Simulation summary

According to r2SCAN+rVV10, atomic N adsorbed on bare monoclinic HfO2(-111) (coverage 0.76 per nm²) (remark: a bond of the surface opens) has a shortest N_ads–Hf_surf bond distance of 2.07 Å and a shortest N_ads–O_surf bond distance of 1.31 Å.